Simulation summary

[r2SCAN ΔSCF on r2SCAN+rVV10 geometries] monoclinic HfO₂(1̄11) hydroxylated to 2.3 bridged and 2.3 terminal OH groups/nm², C atom (bonded to 3 H and N; one of 6 alike) of intact adsorbed Al(NMe2)3, coverage 0.76 per nm² (remark: not checked against measurements): C 1s ΔBE vs. C bonded to 3 H and N in the gas-phase TDMAA monomer = -1.35 eV, initial-state part of the C 1s shift (relative to C bonded to 3 H and N in gaseous Al(NMe2)3) = -0.04 eV, final-state (screening) part of the C 1s shift (relative to C bonded to 3 H and N in gaseous Al(NMe2)3) = -1.31 eV